Calculated properties

MoPtSe₂Te₂ (P3m1, no. 156)
functional: rev-vdW-DF2
heat of formation: -0.2 eV per atom

InAlN₂ (R-3m, no. 166)
functional: PET-OMat-S (machine-learned potential)
heat of formation: -0.4 eV per atom

TaNbAl₁₀ (P312, no. 149), +1.5% biaxial strain in the (0001) plane
functional: DFT (PBE)
strain perpendicular to the (0001) plane: -1.226 %

GeSi₉ (Cm, no. 8)
functional: GFN1-xTB (tight binding)
directionally averaged hole effective mass (harmonic mean): 0.282 m_0

sphalerite (ZnS), +1.2% shear strain between [001] and [110]
functional: DFT (PBEsol)
average nearest-neighbor distance: 2.316 Å
minimum first-shell distance around Zn: 2.316 Å
maximum first-shell bond length around zinc: 2.323 Å

VNbTe₅ (Amm2, no. 38)
functional: PET-OMat-S (machine-learned potential)
volume: 35 Å^3/atom

AgAlS₂ (Pm, no. 6)
functional: DFT (PBEsol)
volumetric mass density: 4.332 g/cm3
average nearest-neighbor distance: 2.384 Å
length of lattice vector a: 6.580 Å
lattice parameter b: 6.964 Å
unit cell dimension c: 6.659 Å
conventional unit cell angle β: 90.79 °
experiment: AgAlS2 (chalcopyrite, I-42d): density = 3.94 g/cm³

BaPbF₄ (P4/nmm, no. 129)
functional: PET-MAD-S 1.6+D3(BJ) (machine-learned potential)
volume: 17 Å^3/atom

Cd8Se3Te5 (Pm), -3.6% uniaxial strain along [010]
functional: MACE-MPA-0+D3(BJ) (machine-learned potential)
volume: 32 Å^3/atom

V₂Se₅ (I4/mmm, no. 139), at 2 GPa
functional: DFT (PBEsol)
relative volume variation: -4.217 %

CoNi₃GeSi₃ (Pm, no. 6)
functional: GFN1-xTB (tight binding)
remark: doubtful: it relaxed to a cell whose proportions differ from the given one's by over 8%
VRH shear modulus G: 41.77 GPa
Hill-averaged Young's modulus: 110.9 GPa

wurtzite SiC, started as wurtzite
functional: DFT (PBEsol)
heat of formation: -0.3 eV per atom
experiment: SiC (3C, F-43m): formation enthalpy = -62.7 kJ/mol, or -0.325 eV/atom (298 K)

RuCo₂Pt₃Ni₂ (P4mm, no. 99)
functional: WC
remark: doubtful: it includes the strain energy of another functional's geometry
heat of formation: 0.0 eV per atom

Sb₂Te₃, sheet
functional: DFT (PBE)
valence band maximum below the vacuum level: 5.0 eV

low cristobalite (SiO₂)
functional: CHGNet 0.3.0 (machine-learned potential)
total-energy difference E − E_Cc: 1.17 meV/atom

K₂PdH₄ (I4/mmm, no. 139)
functional: DFT (PBE)
volume: 19 Å^3/atom